Computed values

Formula  Space group  Case  Theory  Remark  Result  experiment
RuH(PF2)2(PF3)(ads) → Ru(PF2)2(PF3)(ads) + H(ads) on the Ru(0001) surface  -  -  r2SCAN+rVV10//rev-vdW-DF2  this method puts whole depositions too far uphill; a ligand is bound by another atom than usual  surface reaction energy ΔE, each adsorbate in its own cell -0.37 eV  -
gas-phase dissociative ionization e⁻ + BMe(AsH3) → B(AsH3)⁺ + CH3 + 2 e⁻  -  -  CCSD(T)//ωB97X-D3(BJ)  not checked against measurements; a ground state's spin is unsure  thermodynamic energy threshold E_thr at 0 K 10.37 eV  -
zinc-blende GaAs  F-43m  Mn on Ga's site, net spin 4 μB at charge 0 and 5 μB at charge -1  HSE06  depends on the cell's size  acceptor level (0/-1) above E_v 0.13 eV; acceptor level (0/-1) below E_c 1.22 eV  GaAs (F-43m): defect level above the valence band 110 meV (for Mn, acceptor), defect level above the valence band 0.113 eV (for Mn, acceptor)
the first transition state in the aqueous cleavage of the Si-N bond of Si(OH)3-NHSiH3 (a cluster model of silicon nitride) by water  -  3 further explicit waters, in pure water, associative path; at this point: Si-O forms and 2 H transfers  ωB97M-V/SMD//B3LYP-D4  -  WBI of the Si–N bond to the leaving group 0.44; IAO-derived charge of the silicon center 1.83 e; net atomic charge of the leaving N from IAO population analysis -0.94 e; Wiberg bond index of the forming Si–O bond 0.32  -
melt-quenched amorphous InGaZnO4 (quench rate 270 K/ps)  -  O atom (bonded to 1 In, 1 Ga and 1 Zn; to 2 In, 1 Ga and 1 Zn without the defect; 3.84 Å from the defect) at an O vacancy holding two H (charge 0; as two H on metals; the missing O was bonded to 2 Ga and 1 Zn; nearest metals Zn at 1.8 Å, Ga at 2.0 Å, Ga at 2.2 Å, In at 3.6 Å and Zn at 3.7 Å)  LAK on r2SCAN geometries  such values missed their lab check; a learned potential made the glass; includes a lasting rearrangement of the glass; the sign means little, as η is near 1  ¹⁷O quadrupole coupling constant (C_Q) -2.45 MHz  -
HCOOH* → HCOO* + H* on Mo(110) precovered with 7.1 F/nm²  -  lateral cell area: 1.12 nm²  rev-vdW-DF2  this method missed its lab check on clean surfaces' barriers; the layer rearranges into a higher form than its reference, and a lower one may exist; any barrier to entering the layer is left out; further bonds break past the saddle  transition-state energy relative to the gas-phase reactant -0.64 eV  -
reaction 5/8 WSi2(s) + WCl5(g) → 13/8 W(s) + 5/4 SiCl4(g)  -  -  r2SCAN+rVV10//rev-vdW-DF2  this method missed its lab check, putting depositions too far uphill  ΔE_el for the reaction -2.55 eV; reaction Gibbs energy at 200 °C with all gaseous species at partial pressures of 1 bar -2.59 eV; reaction Gibbs energy at 300 °C with all gaseous species at partial pressures of 1 bar -2.60 eV; reaction Gibbs energy at 400 °C with all gaseous species at partial pressures of 1 bar -2.60 eV  -
bare CoSi2(111), ending in a Si-Co-Si trilayer  -  Ta atom (in Cl3Ta; bonded to 3 Cl, and to 4 Si and 3 Co of the surface) of reacted TaCl5 (split into Cl3Ta (on Co and Si), Cl (on Si) and Cl (on Co and Si)), coverage 0.91 per nm²  RPBE ΔSCF on r2SCAN+rVV10 geometries  its lab check passed, but had no case like this; its calibration, in a metal, may not carry over; other products may be lower; less sure for a transition metal in a compound  Ta 4f7/2 core-level binding energy (CLBE, Fermi-level reference, aligned to one measured peak) 23.23 eV  -
H2O on NH-terminated θ-TaN(0001), a complete NH layer occupying the next N sites  -  1.12 intact molecules per nm²  vdW-DF2  not checked against measurements; an idealized termination  adsorption energy (negative if bound) -0.23 eV  -
polar orthorhombic (Pca21) ZrO2 with Sr on 3.12% of the cation sites and compensating vacancies on 1.56% of the O sites  -  coherent with the (111) plane of the polar phase at +1% biaxial strain, in its own most stable orientation, one SQS supercell (Zr31SrO63)  LDA  not checked against measurements  energy above the polar Pca2_1 film 0.0 meV per formula unit  -
α-cristobalite SiO2(101) with single silanols (one OH per surface Si) at 4.9 per nm²  -  reaction O-SiH(NMe2)2* + NH3 → O-SiH(NH2)(NMe2)* + HNMe2 (co-reactant's ligand exchange; following O-H* + SiH(NMe2)3 → O-SiH(NMe2)2* + HNMe2; the grafted Si is bonded to one O of the surface), lateral cell area of 1.63 nm²  r2SCAN+rVV10  -  r(Si-N), bond formed, in the product geometry 1.74 Å; r(H-O), bond formed, in the product geometry 0.96 Å  -
Si in place of one Ni atom 4.2 Å below the Al/Ni-terminated NiAl(110) surface  -  -  BEEF-vdW on rescaled rev-vdW-DF2 geometries  the same calculation in rev-vdW-DF2 missed its lab check on pure metals  reaction energy for substituting Si for Ni, consuming solid Si and forming ferromagnetic solid Ni 2.12 eV  -
amorphous HfO2 with 6.7 OH per nm²  -  reaction O-H* + HfCpCl3 → O-HfCl3* + CpH (HfCpCl3 = trichloro(cyclopentadienyl)hafnium) at a full inhibitor layer of bis(dimethylamino)dimethylsilane (bound by SiMe2(NMe2)2 + H* → SiC4H12N* + C2H7N; 1.7 per nm²), less one molecule per cell,, 1.19 nm² cell  r2SCAN+rVV10  not checked against measurements; one patch of a glass that a learned potential made; other bonds change too  reaction energy from the separated reactants to the separated products -0.67 eV  -
gaseous Ag(OtBu)  -  -  PBE0-D3(BJ)  -  molecular dipole 3.84 D; orbital energy of the HOMO -6.28 eV; calculated frontier orbital energy gap 3.58 eV; zero-point vibrational energy (ZPVE) 325.6 kJ mol⁻¹; standard molar entropy S°_m(298 K) 372 J/(mol K); harmonic frequency of the mode with the highest IR intensity 3092 1/cm  -
clean (111) surface of copper  -  C atom (in C8H8O2Ru; bonded to H, 2 C and Ru; one of 4 alike) of reacted tricarbonyl(1,3-cyclohexadiene)ruthenium (split into C8H8O2Ru (on Cu) and CO (on Cu)), adsorbed at a surface density of 1.14 × 10¹⁴ per cm²  r2SCAN+rVV10  other products may be lower  carbon–hydrogen bond length 1.09 Å; shortest C–C bond length 1.42 Å; longest C–C bond length 1.51 Å; carbon–ruthenium bond length 2.31 Å; z − z(top heavy atom of the adsorbate-free surface) 3.0 Å  -
single F-for-O substitution in an amorphous oxide with cation composition In:Ga:Zn = 1:3:6  -  O site, original bond lengths 1.93 Å (Ga) and 1.96, 1.99, 2.05 Å (Zn)  HISS  a learned potential made the glass; not checked against measurements; one site in one model  transition level (+1/-1) below E_c -0.76 eV  -